Computed values

When the reaction Al(N(CH3)3)* → Al* + N(CH3)3* on Ir(111) is calculated with harmonic transition-state theory on rev-vdW-DF2 (remark: this method missed its lab check on barriers), the decadic logarithm of the forward rate coefficient in s⁻¹ at 200 °C is -0.3, the decadic logarithm of the forward rate coefficient in s⁻¹ at 300 °C is 2.1, the decadic logarithm of the forward rate coefficient in s⁻¹ at 400 °C is 3.8 and the log10 of the reverse rate coefficient in s⁻¹ per surface site at 300 °C, for unit coverages of the reacting species is 6.6.

We ran harmonic transition-state theory on rev-vdW-DF2 on the surface step MoO2I2* + Al* → MoO2I* + AlI* on the (110) face of molybdenum (remark: this method missed its lab check on barriers) and found that its log10 k_fwd (s⁻¹ per site, unit coverages) at 200 °C is 5.1, its log10 k_fwd (s⁻¹ per site, unit coverages) at 300 °C is 6.5 and its log10 k_fwd (s⁻¹ per site, unit coverages) at 400 °C is 7.4.

We ran harmonic transition-state theory on r2SCAN+rVV10//rev-vdW-DF2 on the bond scission of adsorbed RuO3 that gives RuO2* and O* on ruthenium (0001) (remark: the same calculation in rev-vdW-DF2 missed its lab check on barriers; the saddle has no imaginary mode on a rigid slab) and found that its decadic logarithm of the forward rate coefficient in s⁻¹ at 200 °C is 9.0, its decadic logarithm of the forward rate coefficient in s⁻¹ at 300 °C is 9.7, its decadic logarithm of the forward rate coefficient in s⁻¹ at 400 °C is 10.1, its log10 of the reverse rate coefficient in s⁻¹ per surface site at 300 °C, for unit coverages of the reacting species is 2.6 and its log10 of the probability of reaction per surface impingement from the gas at 300 °C is 0.0.

We ran harmonic transition-state theory on rev-vdW-DF2 on the reaction Rh(cod)(Cp)* + O* → Rh(cod)* + cyclo[CH(O)CHCHCHCH]* on Rh(111) precovered with 5.1 O per nm² (1.57 nm² cell, cod: 1,5-cyclooctadiene) (remark: this method missed its lab check on clean surfaces' barriers; the path may rise further; only an estimate, as no saddle converged; may be too fast, as any rise to the separated fragments isn't counted) and found that its log10 k_fwd (s⁻¹ per site, unit coverages) at 200 °C is 0.0, its log10 k_fwd (s⁻¹ per site, unit coverages) at 300 °C is 2.2 and its log10 k_fwd (s⁻¹ per site, unit coverages) at 400 °C is 3.7.

We ran harmonic transition-state theory on RPBE//rev-vdW-DF2 on the reaction MoI4* + SiCl3* → MoI3* + SiCl3I* on Si-terminated hexagonal MoSi2(10-11) (remark: the surface itself rearranges; close to its periodic image, so may depend on the cell's size; only an estimate, as no saddle converged; further bonds break past the saddle) and found that its log10 k_fwd (s⁻¹ per site, unit coverages) at 200 °C is 3.6, its log10 k_fwd (s⁻¹ per site, unit coverages) at 300 °C is 5.2, its log10 k_fwd (s⁻¹ per site, unit coverages) at 400 °C is 6.3 and its log10 of the reverse rate coefficient in s⁻¹ per surface site at 300 °C, for unit coverages of the reacting species is 5.0.

When Ti(HBr)NBr3(a) → TiNBr3(a) + HBr(a), TiN(100), N/Ti termination is calculated with harmonic transition-state theory on RPBE//rev-vdW-DF2 (remark: freeing the products takes more than this barrier; only an estimate, as no saddle converged; a reactant or product has no intact minimum), the decadic logarithm of the forward rate coefficient in s⁻¹ at 200 °C is 12.6, the decadic logarithm of the forward rate coefficient in s⁻¹ at 300 °C is 12.5 and the decadic logarithm of the forward rate coefficient in s⁻¹ at 400 °C is 12.5.

When the reaction Mo(N(CH3)2)N* + H* → MoN* + HN(CH3)2* on Mo/N-terminated β-Mo2N(001) is calculated with harmonic transition-state theory on RPBE//rev-vdW-DF2 (remark: the saddle is only one stage's, and another may be higher; DFT didn't follow the whole path), the log10 k_fwd (s⁻¹ per site, unit coverages) at 200 °C is -5.9, the log10 k_fwd (s⁻¹ per site, unit coverages) at 300 °C is -2.7, the log10 k_fwd (s⁻¹ per site, unit coverages) at 400 °C is -0.4 and the log10 of the reverse rate coefficient in s⁻¹ per surface site at 300 °C, for unit coverages of the reacting species is 5.8.